Computed values

Ni3V2O8 (space group Cmce); r2SCAN+U; mean force-constant self-term for Ni: 193 N/m; mean force-constant self-term for V: 730 N/m; mean force-constant self-term for O: 240 N/m
tetragonal PtBaSi3 (space group I4mm); DFT (r2SCAN); electron-phonon coupling strength: 0.52; share of the total EPC constant due to the three lowest-frequency phonon branches: 20 %; T_c: 2.0 K; anisotropic superconducting transition temperature: 2.2 K; McMillan superconducting critical temperature: 2.3 K; Allen–Dynes T_c: 2.3 K [expt.: electron–phonon coupling constant 0.5 (BaNiSn3 type, by McMillan's formula, assuming mu* = 0.13), superconducting temperature 2.25 K (BaNiSn3 type)]
ZnIn2Te3Se (space group P1); r2SCAN and r2SCAN+rVV10 (remark: signs depend on the cell's orientation); electrooptic constant r21: 0.30 pm/V; electrooptic constant r62: 0.26 pm/V; electrooptic constant r42: 0.24 pm/V; electrooptic constant r43: 0.22 pm/V; electrooptic constant r12: 0.05 pm/V; electrooptic constant r61: 0.04 pm/V
monoclinic NaNiSO4F (space group C2/c); r2SCAN+U; formation enthalpy: -1.92 eV per atom
orthorhombic germanium monoxide (GeO) (space group P2_12_12_1); DFT (r2SCAN); ⟨ħω_LO⟩: 66 meV
cubic barium fluoride, holes; HSE06+SOC (remark: The holes are so heavy that they may hop rather than move in bands, which the calculation assumes); maximum power factor per unit relaxation time (PF/τ) at 300 K: 33 ×10¹⁰ W/(m K² s); maximum power factor per unit relaxation time (PF/τ) at 600 K: 31 ×10¹⁰ W/(m K² s); maximum power factor per unit relaxation time (PF/τ) at 900 K: 30 ×10¹⁰ W/(m K² s)
rhombohedral TaNSe (space group R-3m), at 300 kelvin; r2SCAN+rVV10; wavenumber below which vibrational modes carry 50% of the heat current: 72 cm-1; wavenumber below which vibrational modes carry 90% of the heat current: 152 cm-1
triclinic SeF (space group P1); r2SCAN and r2SCAN+rVV10 (remark: signs depend on the cell's orientation); electrooptic constant r31: 1.18 pm/V; electrooptic constant r32: 0.72 pm/V; electrooptic constant r23: 0.56 pm/V; electrooptic constant r52: -0.44 pm/V; electrooptic constant r43: -0.13 pm/V; electrooptic constant r41: -0.10 pm/V